formula & symmetry & functional & result \\
\hline
Ti₁₂CoAl₃ & P4/mmm & DFT (r2SCAN) & N_3d(E_F) of Ti in states/(eV·Ti atom) 1.11; N_3d(E_F) of Co in states/(eV·Co atom) 0.63; N_3p(E_F) of Al in states/(eV·Al atom) 0.16 \\
FeRh₃Ir & P2₁/m & DFT (r2SCAN) & N_3d(E_F) of Fe in states/(eV·Fe atom) 0.63; N_4d(E_F) of Rh in states/(eV·Rh atom) 0.95; N_5d(E_F) of Ir in states/(eV·Ir atom) 0.93 \\
Tb₂FeGa₈ & P4/mmm & DFT (r2SCAN) & N_5d(E_F) of Tb in states/(eV·Tb atom) 0.34; N_3d(E_F) of Fe in states/(eV·Fe atom) 0.87; N_4s(E_F) of Ga in states/(eV·Ga atom) 0.059; N_4p(E_F) of Ga in states/(eV·Ga atom) 0.18 \\
RbAg₅F₈ & C2/m & DFT (r2SCAN) & N_4d(E_F) of Ag in states/(eV·Ag atom) 0.66; N_2p(E_F) of F in states/(eV·F atom) 0.22 \\
Ir₅In₂B₄ & Cm & DFT (r2SCAN) & N_5d(E_F) of Ir in states/(eV·Ir atom) 0.36; N_5s(E_F) of In in states/(eV·In atom) 0.061; N_5p(E_F) of In in states/(eV·In atom) 0.18; N_2p(E_F) of B in states/(eV·B atom) 0.095 \\
Sc₂ZrGaC & P4/mmm & DFT (r2SCAN) & N_3d(E_F) of Sc in states/(eV·Sc atom) 0.48; N_4d(E_F) of Zr in states/(eV·Zr atom) 0.76; N_4s(E_F) of Ga in states/(eV·Ga atom) 0.001; N_4p(E_F) of Ga in states/(eV·Ga atom) 0.021; N_2p(E_F) of C in states/(eV·C atom) 0.055 \\
V₆W₅Ge & Immm & DFT (r2SCAN) & N_3d(E_F) of V in states/(eV·V atom) 0.69; N_5d(E_F) of W in states/(eV·W atom) 0.36; N_4s(E_F) of Ge in states/(eV·Ge atom) 0.036; N_4p(E_F) of Ge in states/(eV·Ge atom) 0.23 \\
AcPaPt₂Ge₂ & P3̄m1 & DFT (r2SCAN) & N_6d(E_F) of Ac in states/(eV·Ac atom) 0.087; N_5f(E_F) of Ac in states/(eV·Ac atom) 0.028; N_6d(E_F) of Pa in states/(eV·Pa atom) 0.10; N_5f(E_F) of Pa in states/(eV·Pa atom) 0.35; N_5d(E_F) of Pt in states/(eV·Pt atom) 0.042; N_4s(E_F) of Ge in states/(eV·Ge atom) 0.001 \\
La₃AuIn₃Ge₂ & P6̄2m & DFT (r2SCAN) & N_5d(E_F) of La in states/(eV·La atom) 0.79; N_4f(E_F) of La in states/(eV·La atom) 0.097; N_5d(E_F) of Au in states/(eV·Au atom) 0.22; N_5s(E_F) of In in states/(eV·In atom) 0.10; N_5p(E_F) of In in states/(eV·In atom) 0.33; N_4s(E_F) of Ge in states/(eV·Ge atom) 0.041 \\
Zr6PdAl2 & P-62m & DFT (r2SCAN) & N_4d(E_F) of Zr in states/(eV·Zr atom) 1.11; N_4d(E_F) of Pd in states/(eV·Pd atom) 0.15; N_3p(E_F) of Al in states/(eV·Al atom) 0.38 \\
Cu2BS3 & Cc & DFT (r2SCAN) & N_3d(E_F) of Cu in states/(eV·Cu atom) 0.63; N_2p(E_F) of B in states/(eV·B atom) 0.036; N_3p(E_F) of S in states/(eV·S atom) 0.58 \\
CaZn₂In & Pmma & DFT (r2SCAN) & N_3d(E_F) of Ca in states/(eV·Ca atom) 0.40; N_3d(E_F) of Zn in states/(eV·Zn atom) 0.008; N_5s(E_F) of In in states/(eV·In atom) 0.076; N_5p(E_F) of In in states/(eV·In atom) 0.45 \\
LaFe₆Sn₆ & P6/mmm & DFT (r2SCAN) & N_5d(E_F) of La in states/(eV·La atom) 0.52; N_4f(E_F) of La in states/(eV·La atom) 0.075; N_3d(E_F) of Fe in states/(eV·Fe atom) 0.73; N_5s(E_F) of Sn in states/(eV·Sn atom) 0.036; N_5p(E_F) of Sn in states/(eV·Sn atom) 0.17 \\
LiAgAl & P3m1 & DFT (r2SCAN) & N_4d(E_F) of Ag in states/(eV·Ag atom) 0.042; N_3p(E_F) of Al in states/(eV·Al atom) 0.38 \\
SrMg₉Cu₃ & C2/m & DFT (r2SCAN) & N_4d(E_F) of Sr in states/(eV·Sr atom) 1.36; N_3d(E_F) of Cu in states/(eV·Cu atom) 0.075 \\
HfNbMo & Amm2 & DFT (r2SCAN) & N_5d(E_F) of Hf in states/(eV·Hf atom) 0.87; N_4d(E_F) of Nb in states/(eV·Nb atom) 0.77; N_4d(E_F) of Mo in states/(eV·Mo atom) 0.66 \\
NiCuZn & I4mm & DFT (r2SCAN) & N_3d(E_F) of Ni in states/(eV·Ni atom) 0.51; N_3d(E_F) of Cu in states/(eV·Cu atom) 0.10; N_3d(E_F) of Zn in states/(eV·Zn atom) 0.010 \\
Ti₂Co₂Ga & Immm & DFT (r2SCAN) & N_3d(E_F) of Ti in states/(eV·Ti atom) 0.68; N_3d(E_F) of Co in states/(eV·Co atom) 0.51; N_4s(E_F) of Ga in states/(eV·Ga atom) 0.025; N_4p(E_F) of Ga in states/(eV·Ga atom) 0.27 \\
Sc₂ZrAl & I4̄m2 & DFT (r2SCAN) & N_3d(E_F) of Sc in states/(eV·Sc atom) 0.61; N_4d(E_F) of Zr in states/(eV·Zr atom) 0.64; N_3p(E_F) of Al in states/(eV·Al atom) 0.18 \\
YMg5Au6 & P2/m & DFT (r2SCAN) & N_4d(E_F) of Y in states/(eV·Y atom) 0.87; N_5d(E_F) of Au in states/(eV·Au atom) 0.054 \\
Y4Pd3Pt & Pmm2 & DFT (r2SCAN) & N_4d(E_F) of Y in states/(eV·Y atom) 0.84; N_4d(E_F) of Pd in states/(eV·Pd atom) 0.11; N_5d(E_F) of Pt in states/(eV·Pt atom) 0.13 \\
SnSbTeSe₂ & P2₁/m & r2SCAN+rVV10 & N_5s(E_F) of Sn in states/(eV·Sn atom) 0.29; N_5p(E_F) of Sn in states/(eV·Sn atom) 0.065; N_5s(E_F) of Sb in states/(eV·Sb atom) 0.10; N_5p(E_F) of Sb in states/(eV·Sb atom) 0.12; N_5s(E_F) of Te in states/(eV·Te atom) 0.012; N_5p(E_F) of Te in states/(eV·Te atom) 0.32 \\
Ca₂AgIn & P4/mmm & DFT (r2SCAN) & N_3d(E_F) of Ca in states/(eV·Ca atom) 0.48; N_4d(E_F) of Ag in states/(eV·Ag atom) 0.052; N_5s(E_F) of In in states/(eV·In atom) 0.031; N_5p(E_F) of In in states/(eV·In atom) 0.87 \\
Fe5Co3 & Pmmm & DFT (r2SCAN) & N_3d(E_F) of Fe in states/(eV·Fe atom) 0.24; N_3d(E_F) of Co in states/(eV·Co atom) 0.16 \\
Cr3Ta8O24 & Pmm2 & r2SCAN+U & N_3d(E_F) of Cr in states/(eV·Cr atom) 0.15; N_5d(E_F) of Ta in states/(eV·Ta atom) 0.085; N_2p(E_F) of O in states/(eV·O atom) 0.008 \\
CaIr₂Ge₂ & P4/nmm & DFT (r2SCAN) & N_3d(E_F) of Ca in states/(eV·Ca atom) 0.29; N_5d(E_F) of Ir in states/(eV·Ir atom) 0.39; N_4s(E_F) of Ge in states/(eV·Ge atom) 0.048; N_4p(E_F) of Ge in states/(eV·Ge atom) 0.32 \\
Mn₃Si & Pmm2 & DFT (r2SCAN) & N_3d(E_F) of Mn in states/(eV·Mn atom) 0.70; N_3p(E_F) of Si in states/(eV·Si atom) 0.20 \\
ScNi₂B₂ & I4/mmm & DFT (r2SCAN) & N_3d(E_F) of Sc in states/(eV·Sc atom) 0.68; N_3d(E_F) of Ni in states/(eV·Ni atom) 0.68; N_2p(E_F) of B in states/(eV·B atom) 0.39 \\
LaZrTiIr₂ & I4̄m2 & DFT (r2SCAN) & N_5d(E_F) of La in states/(eV·La atom) 1.02; N_4f(E_F) of La in states/(eV·La atom) 0.075; N_4d(E_F) of Zr in states/(eV·Zr atom) 0.82; N_3d(E_F) of Ti in states/(eV·Ti atom) 1.07; N_5d(E_F) of Ir in states/(eV·Ir atom) 0.21 \\
Mg₄RhPtSi₂ & P6̄m2 & DFT (r2SCAN) & N_4d(E_F) of Rh in states/(eV·Rh atom) 0.21; N_5d(E_F) of Pt in states/(eV·Pt atom) 0.12; N_3p(E_F) of Si in states/(eV·Si atom) 0.28 \\
Mg8NiRh2 & C2/m & DFT (r2SCAN) & N_3d(E_F) of Ni in states/(eV·Ni atom) 0.51; N_4d(E_F) of Rh in states/(eV·Rh atom) 0.33 \\
Sc3Se2S & Immm & DFT (r2SCAN) & N_3d(E_F) of Sc in states/(eV·Sc atom) 0.86; N_4p(E_F) of Se in states/(eV·Se atom) 0.063; N_3p(E_F) of S in states/(eV·S atom) 0.036 \\